When BaPt4Cd in #216 (biaxially strained by +2% in the (001) plane) is calculated with r2SCAN, the near-Fermi-level density of states (DOS, window half-width ≈ 0.2 eV) is 0.715 states/eV per atom, the ΔE vs. the undeformed cell is 7.614 meV atom⁻¹ and the average in-plane stress (σxx + σyy)/2 (tensile > 0) is 2.961 GPa.
When Zr2IrCo3 in #166 is calculated with LDA, the near-Fermi-level density of states (DOS, window half-width ≈ 0.2 eV) is 1.195 states/eV per atom.
When gray antimony (Sb) (biaxially strained by -3% in the (10-10) plane) is calculated with r2SCAN, the near-Fermi-level density of states (DOS, window half-width ≈ 0.2 eV) is 0.083 states/eV per atom, the ΔE vs. the undeformed cell is 9.664 meV atom⁻¹ and the average in-plane stress (σxx + σyy)/2 (tensile > 0) is -1.777 GPa.
We ran OFR2 on PtPdNi2Si2 in #99 (+1.6% [001] uniaxial strain, lateral dimensions fixed) and found that its near-Fermi-level density of states (DOS, window half-width ≈ 0.2 eV) is 0.170 states/eV per atom, its ΔE vs. the undeformed cell is 3.494 meV atom⁻¹ and its stress along the uniaxial loading direction (positive for tension) is 5.739 GPa.
When TiWB in #63 is calculated with TM, the near-Fermi-level density of states (DOS, window half-width ≈ 0.2 eV) is 0.496 states/eV per atom.
We ran HISS on TaCoAl5 in P4/mmm and found that its near-Fermi-level density of states (DOS, window half-width ≈ 0.2 eV) is 0.343 states/eV per atom, its isotropic shear modulus μ (Hill approximation) is 88.93 GPa, its isotropic Young's modulus in the Voigt–Reuss–Hill (VRH) scheme is 221.8 GPa, its elastic stiffness constant C11 is 277.9 GPa, its elastic stiffness constant C12 is 61.60 GPa and its elastic stiffness constant C13 is 86.25 GPa.
We ran WC on MgZr2Ge in #123 and found that its near-Fermi-level density of states (DOS, window half-width ≈ 0.2 eV) is 0.841 states/eV per atom and its mean carrier speed at the Fermi energy is 3.721 10⁵ m/s.
When NaCl-type gallium telluride (uniaxial strain ∥ [111]: -2%) is calculated with rMS-RPBEl, the near-Fermi-level density of states (DOS, window half-width ≈ 0.2 eV) is 0.393 states/eV per atom, the mean carrier speed at the Fermi energy is 11.62 10⁵ m/s, the ΔE vs. the undeformed cell is 0.572 meV atom⁻¹ and the stress along the uniaxial loading direction (positive for tension) is -0.567 GPa.
We ran SCAN on BaScHg2Al2 in #164 and found that its near-Fermi-level density of states (DOS, window half-width ≈ 0.2 eV) is 0.415 states/eV per atom.
We ran r²SCAN+SOC on Ag2ZnPbTe4 in #121 (at 4 GPa) and found that its near-Fermi-level density of states (DOS, window half-width ≈ 0.2 eV) is 0.203 states/eV per atom.
When Ca4Ru in Pm-3m is calculated with SCAN, the near-Fermi-level density of states (DOS, window half-width ≈ 0.2 eV) is 0.784 states/eV per atom.
We ran HSE06 on In2B3AsBi4 in #160 and found that its near-Fermi-level density of states (DOS, window half-width ≈ 0.2 eV) is 0.314 states/eV per atom.